## pristine Ru(0001), C atom (in C8H10ORu; bonded to H, 2 C and Ru; one of 5 alike) of reacted RuCpEt(CO)2 (split into C8H10ORu (on Ru) and CO (on Ru)), coverage 0.99 × 10¹⁴ cm⁻²
r2SCAN+rVV10 results
remark: other products may be lower
interatomic distance between bonded C and H atoms: 1.08 Å
d_min(C–C): 1.42 Å
longest C–C bond length: 1.43 Å
interatomic distance between bonded C and Ru atoms: 2.25 Å
vertical offset Δz from the highest non-H atom of the pre-adsorption surface: 4.3 Å

## gaseous methoxo(methyl)bis(methylcyclopentadienyl)zirconium (Zr(MeCp)2Me(OMe)), C atom (bonded to 3 H and Zr), isolated gas-phase molecule
r2SCAN+rVV10 results
interatomic distance between bonded C and H atoms: 1.09 Å
interatomic distance between bonded C and Zr atoms: 2.29 Å

## bare Cu(111), C atom (bonded to 2 H, C and Si) of intact adsorbed Si(nPr)(OMe)3, coverage 0.67 per nm²
r2SCAN+rVV10 results
interatomic distance between bonded C and H atoms: 1.10 Å
C-C bond distance: 1.54 Å
interatomic distance between bonded C and Si atoms: 1.84 Å
vertical offset Δz from the highest non-H atom of the pre-adsorption surface: 4.3 Å

## bare Co(0001), C atom (in CH3; bonded to 3 H, and to 3 Co of the surface; one of 2 alike) of reacted AlMe3 (split into CH3Al (on Co) and 2 × CH3 (on Co)), coverage 1.19 per nm²
r2SCAN+rVV10 results
remark: other products may be lower
interatomic distance between bonded C and H atoms: 1.11 Å
shortest C–Co bond length to the surface: 2.16 Å
largest C(adsorbate)–Co(surface) bond distance: 2.17 Å
vertical offset Δz from the highest non-H atom of the pre-adsorption surface: 1.7 Å

## pristine W(110), C atom (in CH3Ga; bonded to 3 H and Ga) of reacted GaMe3 (split into CH3Ga (on W) and 2 × CH3 (on W)), coverage 0.88 × 10¹⁴ cm⁻²
r2SCAN+rVV10 results
remark: other products may be lower
interatomic distance between bonded C and H atoms: 1.09 Å
interatomic distance between bonded C and Ga atoms: 1.96 Å
vertical offset Δz from the highest non-H atom of the pre-adsorption surface: 3.9 Å

## amorphous SiO2 with a surface OH density of 4.1 nm⁻², C atom (in C3H7AlO; bonded to H, O and 2 C) of the adsorbed product of the step O-H* + O-AlMe(OiPr)* → (O)2Al(OiPr)* + CH4 (earlier: AlMe2(OiPr) monomer binds at O-H and loses Me as CH4), coverage 0.69 × 10¹⁴ cm⁻²
r2SCAN+rVV10 results
remark: one small patch, and a learned potential made the glass; the surface is metastable, as it has a lower form; the product may have lower forms
interatomic distance between bonded C and H atoms: 1.10 Å
interatomic distance between bonded C and O atoms: 1.43 Å
C-C bond distance: 1.52 Å
vertical offset Δz from the highest non-H atom of the pre-adsorption surface: 2.6 Å

## β-Si3N4(0001) surface with 6.0 NH2 and 6.0 NH groups per nm², C atom (in C7H13N2Zr; bonded to H, 2 C and Zr; one of 5 alike) of the adsorbed product of the step N-Zr(C5H5)(NMe2)2* + NH3 → N-Zr(C5H5)(NH2)(NMe2)* + HNMe2 (earlier: ZrCp(NMe2)3 binds at N-H and loses NMe2 as HNMe2), coverage 0.67 × 10¹⁴ cm⁻²
r2SCAN+rVV10 results
remark: the product may have lower forms
interatomic distance between bonded C and H atoms: 1.08 Å
C-C bond distance: 1.41 Å
interatomic distance between bonded C and Zr atoms: 2.55 Å
vertical offset Δz from the highest non-H atom of the pre-adsorption surface: 4.2 Å

## hydroxylated α-Al2O3(0001), with 15.3 bridging OH per nm², C atom (in C2H6Al; bonded to 3 H and Al; C-Al 1.99 Å) of the adsorbed product of the step O-SiMe3* + Al2Me6 → O-Al2Me5* + SiMe4 (earlier: SiMe3(NMe2) binds at O-H and loses NMe2 as HNMe2), coverage 0.73 per nm²
r2SCAN+rVV10 results
remark: the product may have lower forms
interatomic distance between bonded C and H atoms: 1.10 Å
vertical offset Δz from the highest non-H atom of the pre-adsorption surface: 2.7 Å

## clean monoclinic HfO2(-111) surface, C atom (bonded to 3 H and C; one of 2 alike) of intact adsorbed acetylacetone (enol), coverage 0.76 × 10¹⁴ cm⁻²
r2SCAN+rVV10 results
remark: at best metastable, as a reacted form is lower
interatomic distance between bonded C and H atoms: 1.09 Å
C-C bond distance: 1.50 Å
vertical offset Δz from the highest non-H atom of the pre-adsorption surface: 1.8 Å

## pristine Mo(110), C atom (bonded to H and 2 C, and to Mo of the surface; C-C 1.43 to 1.46 Å, C-surface Mo 2.21 Å; one of 2 alike) of intact adsorbed benzaldehyde, coverage 0.89 × 10¹⁴ cm⁻²
r2SCAN+rVV10 results
interatomic distance between bonded C and H atoms: 1.08 Å
vertical offset Δz from the highest non-H atom of the pre-adsorption surface: 2.3 Å

## pristine NiSi(010) in the Pnma setting with b as the smallest lattice parameter, C atom (bonded to H, O and 2 C) of intact adsorbed iPrOH, coverage 0.89 × 10¹⁴ cm⁻²
r2SCAN+rVV10 results
remark: the thin slab distorts; the surface is metastable, as it has a lower form
interatomic distance between bonded C and H atoms: 1.10 Å
interatomic distance between bonded C and O atoms: 1.50 Å
C-C bond distance: 1.51 Å
vertical offset Δz from the highest non-H atom of the pre-adsorption surface: 2.8 Å

## bare (110) face of RuAl, C atom (bonded to H and 2 C, and to Ru of the surface; one of 2 alike) of intact adsorbed (benzene)(1,3-cyclohexadiene)ruthenium, coverage 1.00 × 10¹⁴ cm⁻²
r2SCAN+rVV10 results
remark: partly dissociated, with a bond stretched by over 18%; at best metastable, as a reacted form is lower
interatomic distance between bonded C and H atoms: 1.08 Å
d_min(C–C): 1.43 Å
longest C–C bond length: 1.44 Å
r(C_ads–Ru_surf): 2.22 Å
vertical offset Δz from the highest non-H atom of the pre-adsorption surface: 2.4 Å

## hydroxylated anatase TiO2(001) surface (4.7 terminal OH/nm²), C atom (in C6H19N2Si, which has no bond to the surface; bonded to 3 H and Si; C-Si 1.86 Å) of reacted SiMe2(NMe2)2 (turned into C6H19N2Si (with H from the slab, with no bond to the surface)), coverage 0.78 × 10¹⁴ cm⁻²
r2SCAN+rVV10 results
remark: the real surface's full reconstruction is left out; other products may be lower
interatomic distance between bonded C and H atoms: 1.09 Å
vertical offset Δz from the highest non-H atom of the pre-adsorption surface: 4.9 Å

## gaseous phenol, C atom (bonded to H and 2 C; the 2nd highest in binding energy of 3 such; one of 2 alike), isolated gas-phase molecule
r2SCAN+rVV10 results
interatomic distance between bonded C and H atoms: 1.08 Å
C-C bond distance: 1.39 Å

## gaseous (1,5-cyclooctadiene)dimethylplatinum (PtMe2(cod)), C atom (bonded to 2 H and 2 C; one of 4 alike), isolated gas-phase molecule
r2SCAN+rVV10 results
interatomic distance between bonded C and H atoms: 1.09 Å
d_min(C–C): 1.51 Å
longest C–C bond length: 1.54 Å

## pristine surface of amorphous InGaZnO4, C atom (bonded to 3 H and N; one of 4 alike) of intact adsorbed SiMe2(NMe2)2, coverage 0.86 × 10¹⁴ cm⁻²
r2SCAN+rVV10 results
remark: one small patch, and a learned potential made the glass
interatomic distance between bonded C and H atoms: 1.09 Å
interatomic distance between bonded C and N atoms: 1.49 Å
vertical offset Δz from the highest non-H atom of the pre-adsorption surface: 1.1 Å